Calculated properties

formula; system; method; remark; SAM formation energy per molecule vs the unfunctionalized surface and gas-phase precursor (negative if exothermic) [eV]; bare-surface work function Φ_0 [eV]
bare Cu(111); ordered monolayer of the carboxylic acid C12H24O2 (R-COOH → RCOO* + ½ H2, R = undecyl), 5.21 molecules per nm², 2 per cell; BEEF-vdW on rev-vdW-DF2 geometries; not checked against measurements; -1.01; 4.99